Calculated properties

adsorbate-free β-Si3N4(0001), C atom (bonded to 3 H and N; C-N 1.49 Å; one of 2 alike) of intact adsorbed ZrCp(NMe2)3, coverage 0.67 per nm² / PBEsol ΔSCF on r2SCAN+rVV10 geometries (remark: not checked against measurements; the surface is metastable, as it has a lower form; partly dissociated, with a bond stretched by over 18%) / core-level C 1s binding-energy shift (relative to C bonded to 3 H and N in gaseous ZrCp(NMe2)3): 0.33 eV
clean Si(100)-p(2×2) surface with asymmetric dimers, C atom (in C8H21N2Si; bonded to 3 H and C; one of 6 alike) of reacted SiH2(NHtBu)2 (split into C8H21N2Si (on Si) and H (on Si)), coverage 0.42 per nm² / HSE06 ΔSCF on r2SCAN+rVV10 geometries (remark: not checked against measurements; other products may be lower) / core-level C 1s binding-energy shift (relative to C bonded to 3 H and C in gaseous SiH2(NHtBu)2): -0.18 eV
Mo(110), with half a layer of O in threefold hollows (2×1), C atom (in C6H18N3Ti; bonded to 3 H and N; one of 6 alike) of the adsorbed product of the step Ti(NMe2)4 → Ti(NMe2)3* + NMe2*, coverage 0.89 per nm² / PBEsol ΔSCF on r2SCAN+rVV10 geometries (remark: not checked against measurements; the product may have lower forms) / core-level C 1s binding-energy shift (relative to C bonded to 3 H and N in gaseous Ti(NMe2)4, a mean over 8 such atoms, after adding the adsorbate-free surface's work function): -0.33 eV
SiO2 on 4H-SiC(1-100), C atom (bonded to 4 Si at 1.89 to 1.99 Å; 3.0 Å from the defect's centre; 1.9 Å into the 4H-SiC from the interface) at a C vacancy (charge 0; 3.7 Å into the 4H-SiC from the interface) in a stack / HSE06 ΔSCF (remark: atoms' shifts narrowly missed their lab check; one small model of the interface) / core-level C 1s binding-energy shift (relative to the mean line inside the 4H-SiC without the defect): 0.33 eV
α-cristobalite SiO2(101) with 4.9 single silanols per nm², C atom (in C9H23HfN2O; bonded to 3 H and N; 3.0 Å above the adsorbate-free surface's top heavy atom) of the adsorbed product of the step O-Hf(NEtMe)3* + iPrOH → O-Hf(NEtMe)2(OiPr)* + HNEtMe (earlier: Hf(NEtMe)4 binds at O-H and loses NEtMe as HNEtMe), coverage 0.61 per nm² / HSE06 ΔSCF on r2SCAN+rVV10 geometries (remark: not checked against measurements; the product may have lower forms) / core-level C 1s binding-energy shift (relative to C bonded to 3 H and N in gaseous Hf(NEtMe)4, a mean over 4 such atoms): 0.22 eV
buckled-dimer Si0.5Ge0.5(100)p(2×2) surface without adsorbates, C atom (in C4H10Ga; bonded to 3 H and C; one of 2 alike) of reacted GaEt3 (split into C4H10Ga (on Ge) and C2H5 (on Si)), coverage 0.82 per nm² / HSE06 ΔSCF on r2SCAN+rVV10 geometries (remark: not checked against measurements; one random arrangement of the alloy; other products may be lower) / core-level C 1s binding-energy shift (relative to C bonded to 3 H and C in gaseous GaEt3): -0.84 eV
bare monoclinic-phase HfO2 (001) substrate, C atom (in C6H16NSi; bonded to H, N and 2 C; one of 2 alike) of reacted SiH3(NiPr2) (split into C6H16NSi (on Hf and O) and H (on Hf)), coverage 0.95 per nm² / PBEsol ΔSCF on r2SCAN+rVV10 geometries (remark: not checked against measurements; the surface is metastable, as it has a lower form; other products may be lower) / core-level C 1s binding-energy shift (relative to C bonded to H, N and 2 C in gaseous SiH3(NiPr2)): -0.14 eV
uncovered (111) face of palladium, C atom (in C2H5Ga; bonded to 2 H, C and Ga) of reacted GaEt3 (split into C2H5Ga (on Pd) and 2 × C2H5 (on Pd)), coverage 0.95 per nm² / r2SCAN ΔSCF on r2SCAN+rVV10 geometries (remark: not checked against measurements; other products may be lower) / core-level C 1s binding-energy shift (relative to C bonded to 2 H, C and Ga in gaseous GaEt3, after adding the adsorbate-free surface's work function): -0.46 eV / initial-state part of the C 1s shift (relative to C bonded to 2 H, C and Ga in gaseous GaEt3, after adding the adsorbate-free surface's work function): 1.69 eV / final-state (screening) part of the C 1s shift (relative to C bonded to 2 H, C and Ga in gaseous GaEt3, after adding the adsorbate-free surface's work function): -2.15 eV
bare MgO (100) substrate, C atom (bonded to 2 H, N and C; one of 4 alike) of intact adsorbed Hf(NEtMe)4, coverage 0.71 per nm² / r2SCAN ΔSCF on r2SCAN+rVV10 geometries (remark: not checked against measurements) / core-level C 1s binding-energy shift (relative to C bonded to 2 H, N and C in gaseous Hf(NEtMe)4): -0.71 eV / initial-state part of the C 1s shift (relative to C bonded to 2 H, N and C in gaseous Hf(NEtMe)4): 0.14 eV / final-state (screening) part of the C 1s shift (relative to C bonded to 2 H, N and C in gaseous Hf(NEtMe)4): -0.85 eV
uncovered (110) face of tungsten, C atom (bonded to 3 H and N; one of 6 alike) of intact adsorbed HfCp(NMe2)3, coverage 0.88 per nm² / PBEsol ΔSCF on r2SCAN+rVV10 geometries (remark: not checked against measurements; partly dissociated, with a bond stretched by over 18%; the hole is probably overscreened in this small cell; a charge-transfer final state, so the main line may lie higher) / core-level C 1s binding-energy shift (relative to C bonded to 3 H and N in gaseous HfCp(NMe2)3, after adding the adsorbate-free surface's work function): 0.11 eV
a-Al2O3 (7.2 OH/nm²), C atom (in a molecule with no bond to the surface; bonded to H, 2 C and Ru; C-C 1.43 to 1.51 Å, C-Ru 2.24 Å; one of 2 alike) of intact adsorbed tricarbonyl(1,3-cyclohexadiene)ruthenium, coverage 0.90 per nm² / HSE06 ΔSCF on r2SCAN+rVV10 geometries (remark: not checked against measurements; one small patch, and a learned potential made the glass; the surface is metastable, as it has a lower form) / core-level C 1s binding-energy shift (relative to C bonded to H, 2 C and Ru in gaseous Ru(chd)(CO)3, C-C 1.43 to 1.51 Å, C-Ru 2.22 Å): -0.23 eV
amorphous InGaZnO4 with 6.9 OH per nm², C atom (bonded to 2 H, C and Zn; one of 2 alike) of intact adsorbed ZnEt2, coverage 0.43 per nm² / r2SCAN ΔSCF on r2SCAN+rVV10 geometries (remark: not checked against measurements; one small patch, and a learned potential made the glass; the surface is metastable, as it has a lower form) / core-level C 1s binding-energy shift (relative to C bonded to 2 H, C and Zn in gaseous ZnEt2): -1.24 eV / initial-state part of the C 1s shift (relative to C bonded to 2 H, C and Zn in gaseous ZnEt2): -0.14 eV / final-state (screening) part of the C 1s shift (relative to C bonded to 2 H, C and Zn in gaseous ZnEt2): -1.10 eV
Ru(0001) slab with an ordered (2×2) overlayer of O adatoms in threefold hcp positions (¼ monolayer), C atom (bonded to 3 H and O) of intact adsorbed Hf(MeCp)2Me(OMe), coverage 0.57 per nm² / PBEsol ΔSCF on r2SCAN+rVV10 geometries (remark: not checked against measurements; at best metastable, as a reacted form is lower) / core-level C 1s binding-energy shift (relative to C bonded to 3 H and O in gaseous Hf(MeCp)2Me(OMe), after adding the adsorbate-free surface's work function): -0.95 eV
uncovered (100) face of copper, C atom (bonded to 3 H and Si; one of 2 alike) of intact adsorbed SiMe2(NMe2)2, coverage 0.99 per nm² / PBEsol ΔSCF on r2SCAN+rVV10 geometries (remark: not checked against measurements; the hole is probably overscreened in this small cell) / core-level C 1s binding-energy shift (relative to C bonded to 3 H and Si in gaseous SiMe2(NMe2)2, after adding the adsorbate-free surface's work function): -0.17 eV
4H-SiC (11-20), clean, C atom (bonded to 3 H and Si; one of 3 alike) of intact adsorbed SiMe3(NMe2), coverage 0.93 per nm² / PBEsol ΔSCF on r2SCAN+rVV10 geometries (remark: not checked against measurements; at best metastable, as a reacted form is lower) / core-level C 1s binding-energy shift (relative to C bonded to 3 H and Si in gaseous SiMe3(NMe2)): 0.20 eV
clean Ge(100)-p(2×2) surface with asymmetric dimers, C atom (bonded to O and 2 Co) of intact adsorbed dicobalt hexacarbonyl tert-butylacetylene, coverage 0.78 per nm² / PBEsol ΔSCF on r2SCAN+rVV10 geometries (remark: not checked against measurements; partly dissociated, with a bond stretched by over 18%; less sure, as electrons probably drifted into a level that the hole pulls down) / core-level C 1s binding-energy shift (relative to C bonded to O and Co in gaseous CCTBA, a mean over 6 such atoms): -1.86 eV
bare TiN(100), C atom (bonded to 2 H, O and C; one of 4 alike) of intact adsorbed Si(OEt)4, coverage 0.86 per nm² / RPBE ΔSCF on r2SCAN+rVV10 geometries (remark: not checked against measurements; the hole is probably overscreened in this small cell) / core-level C 1s binding-energy shift (relative to C bonded to 2 H, O and C in gaseous Si(OEt)4, after adding the adsorbate-free surface's work function): -1.85 eV
uncovered (111) face of platinum, C atom (bonded to 2 H, O and C) of intact adsorbed EtOH, coverage 0.94 per nm² / RPBE ΔSCF on r2SCAN+rVV10 geometries (remark: not checked against measurements) / core-level C 1s binding-energy shift (relative to C bonded to 2 H, O and C in gaseous EtOH, after adding the adsorbate-free surface's work function): -0.99 eV
uncovered (111) face of aluminum, C atom (bonded to 3 H and C; one of 2 alike) of intact adsorbed acetylacetone (enol), coverage 0.91 per nm² / RPBE ΔSCF on r2SCAN+rVV10 geometries (remark: not checked against measurements; the hole is probably overscreened in this small cell) / core-level C 1s binding-energy shift (relative to C bonded to 3 H and C in gaseous Hacac, a mean over 2 such atoms, after adding the adsorbate-free surface's work function): -1.73 eV
clean C54-TiSi2(001) slab, C atom (bonded to 3 H and N; one of 8 alike) of intact adsorbed Ti(NMe2)4, coverage 0.64 per nm² / r2SCAN ΔSCF on r2SCAN+rVV10 geometries (remark: not checked against measurements; the thin slab distorts; the surface is metastable, as it has a lower form; partly dissociated, with a bond stretched by over 18%) / core-level C 1s binding-energy shift (relative to C bonded to 3 H and N in gaseous Ti(NMe2)4, a mean over 8 such atoms, after adding the adsorbate-free surface's work function): -1.57 eV / initial-state part of the C 1s shift (relative to C bonded to 3 H and N in gaseous Ti(NMe2)4, a mean over 8 such atoms, after adding the adsorbate-free surface's work function): 0.49 eV / final-state (screening) part of the C 1s shift (relative to C bonded to 3 H and N in gaseous Ti(NMe2)4, a mean over 8 such atoms, after adding the adsorbate-free surface's work function): -2.06 eV
(2×1)-reconstructed bare diamond(100) surface with unbuckled dimers, C atom (in C2H3O2; bonded to 3 H and C) of reacted acetic acid (split into C2H3O2 (on C) and H (on C)), coverage 0.99 per nm² / HSE06 ΔSCF on r2SCAN+rVV10 geometries (remark: not checked against measurements; other products may be lower) / core-level C 1s binding-energy shift (relative to C bonded to 3 H and C in gaseous AcOH): -1.26 eV
bare monoclinic-phase ZrO2 (-111) substrate, C atom (bonded to 2 F and C, and to O of the surface) of intact adsorbed hexafluorobutadiene, coverage 0.75 per nm² / PBEsol ΔSCF on r2SCAN+rVV10 geometries (remark: not checked against measurements; at best metastable, as a reacted form is lower) / core-level C 1s binding-energy shift (relative to C bonded to 2 F and C in gaseous C4F6): -0.28 eV